First-principles data

optB86b-vdW run on Ca4Ir2Pt2C3N (Fmmm, #69) (remark: doubtful: it includes the strain energy of another functional's geometry) finished: enthalpy of formation = -0.41 eV per atom
r2SCAN+D3(BJ) run on RbBrF2 (P63/mmc, #194) finished: mean clamped-ion dielectric constant = 2.133, orientationally averaged refractive index in the long-wavelength limit = 1.461, optical anisotropy Δn (n_e − n_o) = 0.204
DFT (PBEsol) run on Sc2TiN (Immm) finished: density = 3.825 g cm⁻³, average nearest-neighbor distance = 2.115 angstrom, unit-cell parameter a = 3.222 angstrom, cell parameter along the b axis = 4.060 angstrom, c-axis length = 10.07 angstrom, average Ti-site bond length (2 nearest neighbors) = 2.030 angstrom
r2SCAN meta-GGA run on Na2MgSnSe4 (sodium magnesium tin selenide) (I-4, #82), pressurized to 1 GPa (remark: without LO-TO splitting) finished: highest-frequency Γ mode without LO–TO splitting = 314 1/cm
Hartree-Fock+SOC run on PbHgSTe (Pmm2, #25) finished: volume per atom = 38.3 Å^3/atom
WC+SOC run on CdO (cadmium oxide) (Fm-3m, #225) finished: N(E) within ~0.2 eV of E_F = 0.235 states/eV per atom, mean Fermi speed = 2.293 10⁵ m/s
r2SCAN meta-GGA run on AgSi (silver silicide) (P21/m, #11) finished: average Ag-site bond length (6 nearest neighbors) = 2.827 angstrom
DFT (PBEsol) run on Au-In compound Au3In (Pm-3m, #221) finished: enthalpy of formation = -0.11 eV per atom
DFT-LDA run on Z-phase TaCrN finished: volume per atom = 10.7 Å^3/atom
PET-OMAD-S (machine-learned potential) run on YSbS3 (P21/m, #11) finished: volume per atom = 22.3 Å^3/atom
DFT (PBEsol) run on Ga3AlP3N (Pm, #6) finished: incompressibility = 100 GPa
r2SCAN50 run on NaCaP (sodium calcium phosphide) (F-43m, #216) finished: calculated electronic band gap = 4.70 eV
SCAN+rVV10 run on YZn2Ge (yttrium zinc germanide) (P4/mmm, #123), +0.8% (001) biaxial strain finished: N(E) within ~0.2 eV of E_F = 0.268 states/eV per atom, mean Fermi speed = 9.674 10⁵ m/s, E_strained − E_unstrained = 1.226 meV/atom, average in-plane stress (σ_xx + σ_yy)/2 (tensile > 0) = 1.462 GPa
DFT (PBEsol) run on HfZrCS (P-6m2) finished: incompressibility = 185 GPa
MACE-MPA-0 (machine-learned potential) run on ordered HgSe0.25Te0.75 (P3m1, #156) finished: enthalpy of formation = -0.19 eV per atom
r2SCAN meta-GGA run on Mo2C (molybdenum carbide) (P-3m1, #164) finished: volume per atom = 12.5 Å^3/atom
GAM run on In2Al5P4As3 (R3m, #160) (remark: doubtful) finished: CBM effective mass = 0.40 mₑ
DFT-LDA run on CsKPH (P3m1) (remark: doubtful: it relaxed to a cell whose proportions differ from the given one's by over 8%) finished: lowest q = 0 optical phonon frequency ν_opt (minus sign if imaginary) = 69.09 1/cm
HSE06 hybrid DFT run on Rb2ZnGeS4 (I-42m, #121) finished: volume per atom = 25.8 Å^3/atom
SevenNet-l3i5 (machine-learned potential) run on CdBeZn2O4 (cadmium beryllium zinc oxide) (I-42m, #121) (remark: without LO-TO splitting) finished: highest-frequency Γ mode without LO–TO splitting = 671 1/cm
DFT (PBEsol) run on Fe-Mn-Ni compound FeMnNi (I4mm, #107) (remark: doubtful) finished: density = 8.995 g cm⁻³, average nearest-neighbor distance = 2.429 angstrom, unit-cell parameter a = 2.433 angstrom, c-axis length = 10.57 angstrom, average Mn-site bond length (12 nearest neighbors) = 2.446 angstrom
HISS run on BaSb2O6 (C2/m, #12) finished: calculated electronic band gap = 4.91 eV
optB88-vdW run on BSb (P42/mnm, #136) (remark: without LO-TO splitting) finished: highest-frequency Γ mode without LO–TO splitting = 631 1/cm
HSEsol run on Ir-Pt-Al compound Ir2PtAl4 (R-3m, #166) finished: N(E) within ~0.2 eV of E_F = 0.189 states/eV per atom